cubic ZrRu3C (111) surface in Pm-3m, #221 by r2SCAN meta-GGA => work function 5.0 eV
orthorhombic NdCrB4 (010) surface in Pbam, #55 by r2SCAN meta-GGA => work function 3.7 eV